Simulation summary

uncovered (0001) face of ruthenium, C atom (bonded to 4 C) of intact adsorbed tBuCOOH, surface coverage 0.99 nm⁻²; RPBE ΔSCF on r2SCAN+rVV10 geometries (remark: not checked against measurements; the hole is probably overscreened in this small cell; a charge-transfer final state, so the main line may lie higher); core-level C 1s binding-energy shift (relative to C bonded to 4 C in gaseous tBuCOOH, after adding the adsorbate-free surface's work function) -0.49 eV
amorphous InGaZnO4, Ga atom (with a share of the trapped electrons; neighbours O at 1.88, 1.88, 1.90, 2.07 and 2.09 Å; nearest metal In at 2.93 Å; 2.24 Å from the defect) at an O vacancy (charge 0; the missing O was bonded to 3 In and 1 Ga; nearest metals In at 1.7 Å, In at 2.2 Å, Ga at 2.2 Å, In at 2.3 Å and Ga at 3.5 Å); r2SCAN ΔSCF (remark: not checked against measurements; a learned potential made the glass; it may ionize in a larger cell); core-level Ga 2p binding-energy shift (relative to its element's mean in the defect-free film) -0.34 eV
[Cu(NO$_{3}$)$_{2}$(H$_{2}$O)$_{4}$]⁰(aq), octahedral, doublet, ligand bound by 2 O; ligand, in any protonation state: nitrate; ωB97M-V/SMD//B3LYP-D4 with no outer waters; HOMO energy -10.490 eV; LUMO energy (may be a diffuse state) -1.036 eV; continuum solvation energy -130.2 kJ/mol; dipole moment 0.02 D
substitutional F at a top-layer Si site of Co/Si-terminated CoSi(100), F moves off-site on relaxation; r2SCAN+rVV10 on rescaled rev-vdW-DF2 geometries (remark: the same calculation in rev-vdW-DF2 missed its lab check on pure metals; the slab may have a lower magnetic state); segregation energy (from the like site 4.4 Å deep, negative if this site is favored) -3.10 eV
the gas-phase dissociative electron attachment e⁻ + HfFCl2 → HfCl2⁻ + F; PBE0-D3(BJ)//ωB97X-D3(BJ) (remark: not checked against measurements); thermochemical threshold energy at 0 K 5.48 eV
sinoite (disilicon dinitride oxide), $\mathrm{Al_{Si}}$–$\mathrm{V_{N}}$, charge +1, spin 1/2, about C1 symmetry, nucleus: O with 2 Si at 1.59 to 1.66 Å, 1.59 Å from the atom with the most spin; HSE06 (remark: this charge is never the stable one; not fully relaxed); net p spin on the atom (in its PAW sphere) 0.033 electrons
amorphous mixed oxide of indium, gallium and zinc in the atomic proportions 2:1:1, O atom (neighbours Ga at 1.87 Å (which has 5 O), In at 2.09 Å (4 O), In at 2.19 Å (5 O); 1.52 Å from the defect) at an O vacancy (charge +2; the missing O was bonded to 2 In, 1 Ga and 1 Zn; nearest metals In at 2.1 Å, Zn at 2.4 Å, Ga at 2.4 Å, In at 2.7 Å and In at 3.5 Å); r2SCAN with half a core hole (remark: such values missed their lab check; a learned potential made the glass; the structure isn't a minimum in HSE06); shift of the onset of the O K-edge absorption (relative to the same atom without the defect) -0.14 eV; shift of the centroid of the O K-edge absorption (relative to the same atom without the defect) -0.19 eV
layered hexagonal (held flat) Al0.67Sc0.33N with Ti on 6.25% of the cation sites and compensating vacancies on 2.08% of the cation sites, stress-free, one quasi-random Al28Sc16Ti3N48 cell; PBEsol (remark: not checked against measurements); energy relative to the wurtzite phase 6.5 meV per formula unit